First-principles data

[r2SCAN+rVV10] amorphous SiO₂ terminated with free OH groups at 1.4 per nm², etch step (*O)3Si(OH) + HF(g) + H2O(g) → (*O)3SiF + H2O(g) + H2O(g) (HF replacing OH, with H2O as the proton's relay), Si site, reactant r(Si-O) = 1.62, 1.64, 1.64, 1.66 Å, rupture of the 1.62 Å bond, A_cell = 1.45 nm² (remark: a lower adsorbed state, with the proton already passed, may exist; one patch of a glass that a learned potential made; one site of one small amorphous model; the surface is metastable, as it has a lower form): zero-point correction to the co-adsorption energy of both molecules before reaction = 0.20 eV
[r2SCAN+rVV10] Si(100)-(2×1) with one OH and one H on each dimer, all OH on the same side of the dimer row, etch step (*Si)2(*SiH)Si(OH) + HF(g) + H2O(g) → (*Si)2SiF(OH) + *SiH2 + H2O(g) (HF breaking the Si-Si dimer bond, with H2O as the proton's relay), surface area of 1.18 nm² per cell: zero-point correction to the co-adsorption energy of both molecules before reaction = 0.20 eV, zero-point correction to the reaction energy (from the separated reactants to the separated products) = 0.03 eV